Compound	Space group	System	Theory	Remark	Result
NiIn6Bi2 intermetallic	P31m	Bi_{i}^{0}, 27-atom simulation cell	AM05	doubtful: the cell, or its vacuum, may be too small for this result	average DOS within approximately ±0.4 eV of the Fermi level 0.453 states/eV per atom
NiAl2O4 (nickel aluminum oxide)	I41/amd	-	r²SCAN	doubtful: this method may have relaxed the cell to another structure than the given one	average DOS within approximately ±0.4 eV of the Fermi level 0.125 states/eV per atom; largest single-site spin moment (m_max) 1.642 μB
CoPtNi2 intermetallic	P4/mmm	Fe_{Ni}, dopant: Fe, 6.25%	r²SCAN	-	average DOS within approximately ±0.4 eV of the Fermi level 0.934 states/eV per atom; spin polarisation in the vicinity of the Fermi level -71.25 %; net spin magnetic moment per cell 34.22 μB; largest single-site spin moment (m_max) 3.120 μB
VWN2 (vanadium tungsten nitride)	P3m1	Ti_{V} (site 3 of 3), sublattice concentration 1/12	r²SCAN+rVV10	-	average DOS within approximately ±0.4 eV of the Fermi level 0.401 states/eV per atom
Hf6PtIn2	P-62m	neutral In-on-Hf antisite (14-fold site), 27-atom cell	r²SCAN	-	average DOS within approximately ±0.4 eV of the Fermi level 0.747 states/eV per atom
V4MoRh5	P4/mmm	Nb substituting for V (site 2 of 2), 12.5% Nb	MGGAC	-	average DOS within approximately ±0.4 eV of the Fermi level 0.968 states/eV per atom
Y2Pd4CuGa3 intermetallic	C222	-	r²SCAN	-	average DOS within approximately ±0.4 eV of the Fermi level 0.490 states/eV per atom
Hf3Fe8Ga	Cm	-	r²SCAN	-	average DOS within approximately ±0.4 eV of the Fermi level 0.605 states/eV per atom; spin polarisation in the vicinity of the Fermi level -18.43 %; largest single-site spin moment (m_max) 2.422 μB
V5Ga3 intermetallic	I-4m2	H_{i}^{0}, 32-atom simulation cell	WC	-	average DOS within approximately ±0.4 eV of the Fermi level 0.761 states/eV per atom
Ti3Nb2CN4	I4mm	-	SOGGA	-	average DOS within approximately ±0.4 eV of the Fermi level 0.398 states/eV per atom
Pd3In7 intermetallic	Im-3m	-	PBEsol	-	average DOS within approximately ±0.4 eV of the Fermi level 0.226 states/eV per atom
Ta5BGe3	P63/mcm	neutral Ta vacancy (8-fold site), 36-atom cell	HSE06	-	average DOS within approximately ±0.4 eV of the Fermi level 0.328 states/eV per atom
ordered Ge0.125Si0.875	R-3m	Sb_{Si} (next to 6 Si), sublattice concentration 1/28	N12-SX	-	average DOS within approximately ±0.4 eV of the Fermi level 0.367 states/eV per atom
SrCa6Mg2 intermetallic	P4/mmm	-	HSE12	-	average DOS within approximately ±0.4 eV of the Fermi level 0.798 states/eV per atom
RuRh4 intermetallic	C2/m	V_{Rh}^{0}, 30-atom simulation cell	r²SCAN	-	average DOS within approximately ±0.4 eV of the Fermi level 1.205 states/eV per atom
ScZrRuAg intermetallic	P4mm	V_{Zr}^{0}, 32-atom simulation cell	HSE06	-	average DOS within approximately ±0.4 eV of the Fermi level 0.496 states/eV per atom